Formula; Symmetry; System; Theory; Volume [Å³ per atom]
Si3C2Sn; P3m1, No. 156; pressure: 4 GPa; PBEsol; 14.7